{"compound": "CrMnLaO6", "space_group": "P-31c, no. 163", "method": "r2SCAN+U", "saturation magnetisation μ_0M_s [T]": 0.42}
{"compound": "PaTlRbCl6", "space_group": "P-31c, no. 163", "method": "r2SCAN+rVV10", "saturation magnetisation μ_0M_s [T]": 0.037}
{"compound": "Hf2Fe3Ir", "space_group": "R-3m", "method": "r2SCAN", "saturation magnetisation μ_0M_s [T]": 0.88, "spin polarization at the Fermi level [%]": -28}
{"compound": "Ti6GeTe2", "space_group": "P-62m", "method": "r2SCAN", "saturation magnetisation μ_0M_s [T]": 0.17, "spin polarization at the Fermi level [%]": 54}